Relaxed structures from a DFT study of these cases:
- a regular Si-Si bond with added NH near the interface of SiO2 on relaxed Si0.25Ge0.75(001)
- a regular Si-Si bond near the interface of SiO2 on relaxed Si0.25Ge0.75(001)

They can include metastable forms and reference structures, such as a clean host or a free molecule. Learned potentials proposed many of the starting structures, and made any amorphous part.

A periodic cell (Ge70H5NO72Si66), relaxed in HSE06:
214
Lattice="11.2212 0 0 0 11.2212 0 0.0683 0.5976 30.4881" pbc="T T T"
H 2.709 8.408 0.004
O 10.623 5.555 0.091
O 11.135 0.32 0.367
N 5.466 6.007 0.378
O 3.598 11.144 0.438
Ge 6.691 1.188 0.478
Ge 1.653 7.416 0.496
O 5.381 9.323 0.475
Si 4.5 4.611 0.627
Si 7.028 6.661 0.681
Si 0.985 1.478 0.802
Si 10.092 10.369 0.836
Si 9.691 4.494 0.892
Si 2.776 0.383 1.81
Si 6.011 8.499 1.754
Ge 5.672 2.946 1.893
Ge 2.799 5.757 1.892
Ge 8.357 0.22 2.022
Ge 0.111 8.657 1.976
Ge 11.081 3.031 2.11
Ge 8.392 5.741 2.34
Ge 4.33 7.256 3.189
Ge 4.17 1.638 3.321
Ge 1.603 10.039 3.315
Ge 1.402 4.419 3.398
Ge 9.879 7.302 3.45
Ge 7.065 9.925 3.387
Ge 9.719 1.616 3.511
Ge 6.997 4.227 3.55
Ge 5.577 0.149 4.719
Ge 0.046 0.151 4.739
Si 2.953 8.614 4.702
Si 2.826 3.029 4.764
Ge 0.01 5.814 4.83
Ge 5.562 5.778 4.758
Si 8.483 8.647 4.837
Si 8.427 2.969 4.96
Ge 1.441 1.606 6.134
Ge 1.501 7.25 6.12
Ge 7.06 7.185 6.131
Si 4.229 9.981 6.142
Ge 7.003 1.531 6.2
Si 4.187 4.389 6.162
Si 9.836 4.396 6.212
Si 9.871 10.002 6.175
Ge 2.847 0.162 7.54
Ge 5.636 8.612 7.531
Ge 0.025 2.997 7.562
Ge 5.593 2.994 7.557
Ge 2.834 5.791 7.56
Ge 8.446 5.784 7.582
Ge 0.045 8.614 7.557
Ge 8.471 11.368 7.576
Ge 4.208 1.592 9.001
Ge 9.846 1.592 8.995
Ge 1.442 4.375 8.994
Ge 7.047 4.356 8.996
Ge 4.231 7.215 8.975
Ge 9.838 7.213 8.996
Ge 1.459 9.989 9.006
Ge 7.059 9.968 8.99
Si 2.846 3.007 10.391
Si 8.472 2.986 10.382
Ge 5.61 5.773 10.383
Ge 11.219 5.753 10.395
Si 2.862 8.599 10.391
Si 8.44 8.602 10.387
Ge 0.028 11.39 10.416
Ge 5.642 11.391 10.395
Si 9.81 9.972 11.735
Ge 1.468 1.624 11.796
Ge 7.087 1.61 11.784
Si 9.824 4.342 11.772
Si 4.213 4.379 11.762
Ge 1.456 7.167 11.753
Ge 7.035 7.197 11.768
Si 4.245 9.974 11.751
Ge 8.427 5.734 13.14
Ge 11.183 8.553 13.082
Ge 2.913 11.396 13.146
Ge 11.244 3.022 13.212
Ge 5.659 3.065 13.152
Ge 2.829 5.725 13.2
Ge 5.59 8.585 13.187
Ge 8.487 11.373 13.177
Ge 1.398 9.964 14.411
Ge 9.837 7.099 14.55
Ge 4.345 1.615 14.571
Ge 9.845 1.608 14.626
Ge 4.143 7.197 14.634
Ge 7.092 9.928 14.576
Ge 1.45 4.354 14.722
Ge 7.004 4.465 14.678
Si 8.511 8.533 15.931
Si 2.662 8.603 15.916
Ge 0.091 11.355 15.938
Si 2.887 2.879 16.031
Si 8.434 3.022 15.982
Ge 5.762 11.376 15.989
Ge 11.241 5.825 16.127
Ge 5.573 5.924 16.136
Ge 3.774 10.381 17.022
Si 2.048 0.872 17.111
Si 10.317 9.522 17.095
Si 7.218 1.557 17.337
Si 0.832 7.841 17.253
Si 4.269 4.296 17.367
Si 7.075 7.378 17.432
Ge 9.922 4.2 17.478
H 10.947 3.154 17.946
O 8.407 0.907 18.297
O 7.77 6.256 18.369
Si 5.544 2.669 18.527
O 3.31 5.075 18.491
O 6.512 8.52 18.482
H 3.98 10.023 18.492
O 9.902 9.96 18.63
O 1.861 0.826 18.769
O 1.014 7.709 18.902
O 4.362 1.611 18.956
Si 8.899 5.484 19.223
Si 9.014 11.085 19.374
Si 2.932 1.594 19.709
O 0.916 5.229 19.655
Si 2.403 4.631 19.757
O 9.954 6.59 19.781
O 2.293 3.052 19.856
O 6.207 3.183 19.91
Si 0.332 6.705 19.973
Si 6.674 9.145 19.969
O 7.728 10.36 20.041
O 9.975 0.614 20.463
O 8.164 4.803 20.504
O 5.23 9.689 20.491
Si 6.721 4.247 20.986
O 7.154 8.008 21.037
O 5.614 5.419 21.077
O 3.192 0.994 21.169
O 3.017 5.131 21.15
O 4.007 7.51 21.276
O 0.67 7.158 21.481
Si 4.248 5.977 21.714
Si 4.438 8.997 21.732
Si 10.572 11.471 21.935
O 3.135 9.824 22.176
O 10.048 9.969 22.178
O 0.96 11.443 22.165
O 6.869 3.458 22.373
Si 2.566 11.336 22.358
Si 6.934 8.008 22.645
O 5.543 8.816 22.929
O 9.947 1.259 23.02
Si 0.491 6.904 23.062
O 6.868 6.507 23.22
O 4.218 5.832 23.32
O 10.964 5.506 23.358
O 8.153 8.688 23.404
Si 9.671 9.159 23.508
O 10.765 8.018 23.719
O 3.107 0.625 23.796
O 1.909 6.951 23.815
Si 6.59 3.01 23.892
O 5.227 2.167 24.038
O 7.744 1.978 24.339
Si 9.354 1.957 24.346
O 9.846 3.467 24.356
Si 3.196 6.272 24.495
Si 10.115 5.008 24.639
Si 7.145 5.897 24.697
O 6.571 4.38 24.772
O 9.682 10.083 24.795
Si 4.114 1.331 24.854
O 8.746 5.835 24.868
O 2.822 4.954 25.328
O 3.896 7.353 25.467
O 9.842 1.232 25.708
O 3.252 2.395 25.695
O 6.468 6.894 25.795
O 4.774 11.51 25.923
O 10.988 5.162 25.98
Si 10.243 10.921 26.01
O 0.632 10.776 26.124
Si 3.281 3.839 26.391
Si 5.131 7.529 26.495
O 5.207 9.098 26.91
O 4.731 4.179 27.022
Si 4.518 10.544 27.214
O 9.598 10.325 27.369
O 2.915 10.402 27.377
Si 1.445 11.02 27.506
O 2.255 3.821 27.613
Si 10.752 5.06 27.565
O 1.385 1.371 27.807
O 9.233 5.511 27.91
O 4.874 6.67 27.851
O 10.994 3.54 28.103
Si 5.171 5.119 28.265
O 0.593 6.078 28.254
Si 1.226 2.862 28.373
O 6.754 4.901 28.497
O 5.05 11.149 28.642
Si 10.322 9.754 28.695
O 0.653 10.247 28.686
O 10.39 8.155 28.816
Si 8.127 5.505 29.085
Si 0.202 7.077 29.472
O 4.3 4.686 29.57
H 7.449 2.348 29.728
O 7.889 6.996 29.723
O 1.564 2.838 29.944
O 9.514 10.356 29.952
O 8.685 4.516 30.267
Si 5.112 11.351 30.274
H 4.982 7.304 30.374

A periodic cell (Ge70H5NO72Si66, charge -1, net moment 1 μB), relaxed in HSE06:
214
Lattice="11.2212 0 0 0 11.2212 0 0.0683 0.5976 30.4881" pbc="T T T"
O 10.601 5.473 0.048
H 2.643 8.392 0.068
N 5.02 6.451 0.305
O 5.179 9.134 0.308
O 11.125 0.316 0.411
Ge 6.64 1.127 0.513
O 3.572 11.105 0.469
Si 4.406 4.868 0.619
Si 7.744 7.213 0.624
Ge 1.594 7.404 0.565
Si 0.981 1.468 0.85
Si 10.037 10.389 0.855
Si 9.682 4.482 0.951
Si 5.588 7.84 1.239
Si 2.785 0.39 1.844
Ge 5.628 3.053 1.797
Ge 2.669 5.73 1.993
Ge 0.053 8.67 2.003
Ge 8.247 0.103 2.09
Ge 11.034 2.985 2.159
Ge 8.476 5.848 2.373
Ge 4.254 7.206 3.233
Ge 6.867 9.663 3.246
Ge 4.212 1.677 3.307
Ge 1.58 10.05 3.318
Ge 9.642 1.554 3.512
Ge 6.997 4.284 3.47
Ge 1.333 4.357 3.469
Ge 9.928 7.335 3.574
Ge 5.644 0.119 4.65
Si 2.946 8.644 4.71
Ge 0.018 0.147 4.754
Si 2.833 3.008 4.781
Ge 5.565 5.775 4.761
Si 8.437 8.704 4.828
Si 8.405 3.001 4.921
Ge 0.029 5.814 4.911
Ge 1.43 1.596 6.141
Ge 7.066 7.2 6.127
Si 4.245 10.027 6.119
Ge 6.991 1.548 6.167
Si 4.191 4.387 6.17
Si 9.812 4.394 6.226
Ge 1.533 7.259 6.155
Si 9.854 9.995 6.189
Ge 2.841 0.158 7.542
Ge 5.629 8.627 7.514
Ge 8.468 0.176 7.562
Ge 0.016 2.998 7.564
Ge 5.593 2.99 7.558
Ge 2.859 5.797 7.582
Ge 8.425 5.786 7.591
Ge 0.044 8.62 7.566
Ge 4.2 1.595 9
Ge 9.841 1.597 9.003
Ge 1.44 4.38 8.991
Ge 7.038 4.356 9.007
Ge 4.245 7.233 8.986
Ge 9.832 7.213 8.995
Ge 1.46 9.988 9.016
Ge 7.057 9.984 8.973
Si 2.842 3.012 10.392
Si 8.47 2.992 10.389
Ge 5.612 5.782 10.393
Ge 11.215 5.756 10.396
Si 2.865 8.603 10.402
Si 8.436 8.614 10.378
Ge 0.025 11.394 10.419
Ge 5.637 11.393 10.392
Si 9.806 9.976 11.735
Ge 1.466 1.629 11.798
Ge 7.082 1.612 11.783
Si 9.824 4.347 11.778
Si 4.208 4.386 11.764
Ge 1.453 7.169 11.755
Ge 7.039 7.207 11.77
Si 4.246 9.98 11.758
Ge 8.429 5.742 13.142
Ge 11.18 8.557 13.082
Ge 11.243 3.025 13.216
Ge 5.655 3.069 13.151
Ge 2.825 5.729 13.205
Ge 5.591 8.59 13.192
Ge 2.911 11.4 13.151
Ge 8.483 11.377 13.178
Ge 1.395 9.966 14.415
Ge 4.343 1.622 14.575
Ge 9.842 1.611 14.627
Ge 9.839 7.105 14.553
Ge 4.141 7.201 14.637
Ge 7.091 9.932 14.58
Ge 1.448 4.357 14.726
Ge 7.002 4.47 14.674
Si 8.512 8.538 15.934
Si 2.659 8.605 15.921
Ge 0.087 11.358 15.942
Si 2.885 2.884 16.037
Si 8.43 3.026 15.981
Ge 5.761 11.381 15.991
Ge 11.242 5.831 16.132
Ge 5.572 5.928 16.138
Ge 3.771 10.386 17.023
Si 2.045 0.875 17.111
Si 10.317 9.523 17.101
Si 7.219 1.56 17.336
Si 0.831 7.843 17.263
Si 4.271 4.3 17.371
Si 7.073 7.386 17.429
Ge 9.915 4.208 17.476
H 10.935 3.163 17.959
O 8.41 0.915 18.301
O 7.768 6.277 18.385
Si 5.547 2.672 18.525
O 3.318 5.074 18.507
O 6.502 8.533 18.474
H 3.971 10.032 18.496
O 9.895 9.957 18.638
O 1.859 0.829 18.772
O 1.014 7.708 18.915
O 4.365 1.612 18.956
Si 8.897 5.49 19.224
Si 9.01 11.088 19.374
Si 2.936 1.59 19.708
O 0.917 5.221 19.657
Si 2.405 4.627 19.766
O 9.957 6.585 19.798
O 2.299 3.048 19.872
O 6.205 3.18 19.915
Si 0.336 6.697 19.981
Si 6.668 9.152 19.961
O 7.719 10.371 20.042
O 9.972 0.611 20.467
O 8.159 4.807 20.504
O 5.224 9.686 20.496
Si 6.717 4.25 20.985
O 7.158 8.012 21.019
O 5.604 5.418 21.072
O 3.2 0.982 21.164
O 3.008 5.13 21.165
O 4 7.507 21.291
O 0.68 7.137 21.492
Si 4.243 5.973 21.724
Si 4.44 8.993 21.74
Si 10.575 11.46 21.933
O 3.142 9.824 22.193
O 10.077 9.946 22.163
O 0.965 11.45 22.164
O 6.866 3.468 22.375
Si 2.571 11.339 22.36
Si 6.948 8.002 22.627
O 5.555 8.803 22.927
O 9.933 1.232 23.023
Si 0.511 6.888 23.075
O 6.9 6.493 23.183
O 4.224 5.818 23.33
O 11.018 5.478 23.39
O 8.163 8.691 23.386
Si 9.686 9.146 23.497
O 10.763 7.991 23.718
O 3.108 0.641 23.791
O 1.932 6.968 23.823
Si 6.587 3.025 23.895
O 5.214 2.201 24.042
Si 9.341 1.942 24.344
O 7.731 1.977 24.332
O 9.843 3.45 24.334
Si 3.211 6.277 24.508
Si 10.136 4.981 24.652
Si 7.179 5.907 24.671
O 6.59 4.397 24.774
O 8.778 5.833 24.844
O 9.707 10.08 24.773
Si 4.106 1.351 24.856
O 2.816 4.975 25.357
O 3.932 7.359 25.459
O 9.817 1.218 25.709
O 3.228 2.411 25.686
O 6.518 6.944 25.735
O 4.778 11.533 25.913
O 10.973 5.104 26.012
Si 10.249 10.912 26.005
O 0.64 10.808 26.107
Si 3.263 3.842 26.41
Si 5.187 7.558 26.462
O 5.24 9.124 26.882
O 4.72 4.168 27.03
Si 4.524 10.558 27.205
O 9.615 10.282 27.346
O 2.919 10.38 27.321
Si 1.46 11.011 27.495
O 2.257 3.811 27.644
Si 10.741 5.026 27.605
O 1.418 1.356 27.831
O 4.984 6.674 27.805
O 9.211 5.418 27.953
O 11.01 3.511 28.142
O 0.566 6.094 28.243
Si 5.189 5.115 28.252
Si 1.242 2.84 28.417
O 6.746 4.813 28.524
O 5.016 11.181 28.626
Si 10.332 9.753 28.701
O 0.672 10.212 28.655
O 10.359 8.155 28.869
Si 8.109 5.422 29.142
Si 0.186 7.062 29.498
O 4.304 4.85 29.576
H 7.41 2.198 29.725
O 7.804 6.917 29.689
H 5.307 7.196 29.812
O 9.531 10.434 29.909
O 1.576 2.817 29.982
Si 5.064 11.255 30.288
O 8.647 4.479 30.357

A periodic cell (Ge70H5NO72Si66, charge -2), relaxed in HSE06:
214
Lattice="11.2212 0 0 0 11.2212 0 0.0683 0.5976 30.4881" pbc="T T T"
O 10.58 5.482 0.053
H 2.629 8.396 0.089
N 4.992 6.427 0.274
O 5.13 9.106 0.354
O 11.135 0.328 0.467
Ge 6.627 1.104 0.537
Si 7.906 7.456 0.524
O 3.557 11.115 0.475
Si 4.397 4.856 0.611
Ge 1.592 7.396 0.583
Si 10.028 10.384 0.836
Si 0.971 1.498 0.878
Si 9.612 4.551 0.978
Si 5.672 7.771 1.195
Ge 5.626 3.048 1.807
Si 2.776 0.395 1.859
Ge 2.682 5.732 2.01
Ge 0.014 8.652 1.989
Ge 8.244 0.078 2.098
Ge 10.995 3.029 2.157
Ge 8.344 5.96 2.314
Ge 4.294 7.224 3.213
Ge 4.214 1.672 3.315
Ge 6.866 9.642 3.265
Ge 1.563 10.027 3.302
Ge 9.638 1.552 3.502
Ge 7.015 4.297 3.461
Ge 1.327 4.36 3.471
Ge 9.894 7.308 3.56
Ge 0.015 0.139 4.741
Ge 5.649 0.115 4.654
Si 2.947 8.629 4.691
Si 2.827 3.005 4.782
Ge 5.555 5.762 4.754
Si 8.447 8.697 4.84
Si 8.402 2.998 4.915
Ge 0.017 5.815 4.907
Ge 1.424 1.588 6.135
Ge 7.06 7.188 6.12
Ge 1.529 7.26 6.146
Si 4.237 10.017 6.11
Ge 6.99 1.55 6.168
Si 4.187 4.386 6.172
Si 9.809 4.387 6.224
Si 9.855 9.994 6.192
Ge 2.838 0.15 7.537
Ge 5.625 8.619 7.507
Ge 8.465 0.173 7.562
Ge 5.59 2.989 7.558
Ge 11.234 2.991 7.561
Ge 2.85 5.796 7.577
Ge 8.421 5.781 7.589
Ge 0.045 8.618 7.565
Ge 4.197 1.59 8.996
Ge 9.838 1.593 9.004
Ge 1.436 4.376 8.989
Ge 7.036 4.353 9.008
Ge 4.241 7.229 8.983
Ge 9.83 7.21 8.992
Ge 1.46 9.983 9.017
Ge 7.053 9.978 8.969
Si 2.84 3.009 10.39
Si 8.469 2.989 10.392
Ge 5.609 5.779 10.393
Ge 11.212 5.752 10.394
Si 2.865 8.599 10.404
Si 8.433 8.611 10.375
Ge 0.023 11.389 10.419
Ge 5.635 11.387 10.389
Si 9.804 9.972 11.735
Ge 1.464 1.625 11.797
Ge 7.079 1.607 11.782
Si 9.822 4.345 11.779
Si 4.206 4.383 11.764
Ge 1.451 7.165 11.754
Ge 7.037 7.205 11.77
Si 4.246 9.977 11.759
Ge 8.427 5.741 13.142
Ge 11.179 8.555 13.083
Ge 2.91 11.398 13.15
Ge 11.242 3.022 13.216
Ge 5.653 3.066 13.151
Ge 2.824 5.726 13.205
Ge 5.591 8.587 13.193
Ge 8.482 11.373 13.178
Ge 1.395 9.965 14.416
Ge 4.342 1.619 14.576
Ge 9.842 1.608 14.628
Ge 9.839 7.103 14.554
Ge 4.141 7.199 14.638
Ge 7.091 9.928 14.582
Ge 1.448 4.353 14.728
Ge 7.001 4.468 14.674
Si 8.514 8.536 15.937
Si 2.66 8.603 15.923
Ge 0.09 11.358 15.947
Si 2.885 2.881 16.041
Si 8.429 3.023 15.981
Ge 5.76 11.378 15.993
Ge 11.243 5.829 16.133
Ge 5.575 5.928 16.139
Ge 3.771 10.383 17.028
Si 2.048 0.874 17.119
Si 10.321 9.52 17.102
Si 7.221 1.556 17.335
Si 0.833 7.841 17.263
Si 4.274 4.298 17.369
Si 7.076 7.386 17.432
Ge 9.914 4.207 17.475
H 10.931 3.163 17.967
O 8.413 0.913 18.302
O 7.768 6.279 18.394
Si 5.553 2.672 18.523
O 3.322 5.073 18.508
O 6.511 8.537 18.48
H 3.971 10.028 18.501
O 9.9 9.954 18.642
O 1.867 0.829 18.784
O 1.02 7.705 18.918
O 4.374 1.613 18.967
Si 8.901 5.489 19.225
Si 9.02 11.09 19.374
Si 2.945 1.592 19.717
O 0.921 5.218 19.659
Si 2.412 4.629 19.767
O 9.962 6.584 19.798
O 2.308 3.049 19.881
O 6.216 3.185 19.91
Si 0.341 6.695 19.981
Si 6.678 9.155 19.965
O 7.73 10.374 20.05
O 9.989 0.621 20.458
O 8.166 4.809 20.51
O 5.235 9.691 20.501
Si 6.723 4.253 20.985
O 7.166 8.014 21.023
O 5.61 5.421 21.068
O 3.211 0.988 21.175
O 3.014 5.14 21.162
O 4.015 7.512 21.3
O 0.686 7.132 21.492
Si 4.252 5.974 21.727
Si 4.453 8.999 21.747
Si 10.588 11.467 21.927
O 10.089 9.949 22.135
O 3.151 9.827 22.194
O 0.977 11.454 22.172
O 6.864 3.47 22.374
Si 2.584 11.342 22.372
Si 6.961 8.007 22.633
O 5.571 8.815 22.931
O 9.941 1.245 23.007
Si 0.523 6.891 23.078
O 6.904 6.5 23.189
O 4.233 5.808 23.33
O 11.026 5.488 23.404
O 8.184 8.692 23.379
Si 9.705 9.158 23.478
O 10.785 8.008 23.71
O 3.131 0.634 23.802
O 1.948 6.968 23.814
Si 6.594 3.029 23.898
O 5.219 2.209 24.048
O 7.739 1.977 24.32
Si 9.349 1.952 24.334
O 9.838 3.465 24.317
Si 3.221 6.274 24.511
Si 10.141 4.988 24.666
Si 7.187 5.914 24.681
O 9.734 10.122 24.727
O 6.606 4.4 24.774
O 8.786 5.849 24.843
Si 4.123 1.353 24.873
O 2.819 4.974 25.356
O 3.944 7.366 25.444
O 9.831 1.236 25.697
O 3.227 2.409 25.686
O 6.522 6.948 25.739
O 4.817 11.549 25.928
O 10.969 5.098 26.027
Si 10.277 10.929 25.978
O 0.669 10.844 26.068
Si 3.261 3.84 26.417
Si 5.186 7.556 26.469
O 5.249 9.124 26.876
O 4.721 4.159 27.024
Si 4.545 10.563 27.217
O 9.647 10.261 27.295
O 2.938 10.402 27.279
Si 1.481 11.03 27.468
O 2.251 3.816 27.644
Si 10.726 5.031 27.628
O 1.422 1.368 27.824
O 4.955 6.661 27.791
O 9.197 5.42 27.955
O 11.006 3.513 28.15
Si 5.184 5.106 28.255
O 0.55 6.101 28.256
Si 1.238 2.846 28.429
O 6.743 4.829 28.507
O 0.707 10.203 28.607
O 5.016 11.158 28.65
Si 10.358 9.774 28.674
O 10.373 8.181 28.865
Si 8.087 5.474 29.151
Si 0.173 7.074 29.517
O 4.296 4.817 29.57
H 7.392 2.174 29.744
O 7.786 6.962 29.662
H 5.349 7.146 29.798
O 9.588 10.567 29.821
O 1.573 2.817 29.99
Si 5.053 11.22 30.326
O 8.612 4.516 30.365
